Simulation summary

r2SCAN+rVV10 run on Sr10Bi4O3 (I4/mmm) finished: net moment = 0.00 μB/atom
r2SCAN+rVV10 run on HoMgFe2Co2 (Imm2) (remark: 4f moments left out) finished: net moment = 1.22 μB/atom
r²SCAN run on Ga7BN8 (Cm) finished: net moment = 0.00 μB/atom
revTPSS run on Co21Ga2B6 (Fm-3m) (remark: the magnetic order is undecided) finished: net moment = 0.74 μB/atom
r²SCAN run on Ti4Al5 (I4/mmm) finished: net moment = 0.00 μB/atom
r2SCAN+U run on Mg30FeSnO32 (P4/mmm) finished: net moment = 0.00 μB/atom
r2SCAN+rVV10 run on MnNi6As (P4/mmm) finished: net moment = 0.87 μB/atom
r²SCAN run on Mg5RhPb (P4/mmm) finished: net moment = 0.00 μB/atom